Computed values

Ga1 In1 O4 Zn1 (P2/m), (Hf_In–O_i) defect complex, Ga and Zn ordered in rows, charge 0, spin 1/2, on the In site with 6 O at a mean 2.19 Å, about Cs symmetry, nucleus: In with 6 O at 2.13 to 2.28 Å, 3.04 Å from the atom with the most spin, mean of 2 alike by DD-PBE0 on HSE06 geometries (remark: this charge is never the stable one; the isotropic part lacks core polarization) → ¹¹⁵In isotropic hyperfine constant -11.3 MHz, ¹¹⁵In dipolar hyperfine coupling T (A∥ = A_iso + 2T) -0.22 MHz
bixbyite In2O3 (Ia-3), S_O defect, charge +3, spin 1/2, about C1 symmetry, nucleus: In with 5 O at 2.07 to 2.25 Å and 1 S at 2.63 Å, 2.63 Å from the atom with the most spin by PBEsol on HSE06 geometries (remark: this charge is never the stable one; the isotropic part lacks core polarization) → ¹¹⁵In isotropic hyperfine constant -56.3 MHz, ¹¹⁵In dipolar hyperfine coupling T (A∥ = A_iso + 2T) 2.01 MHz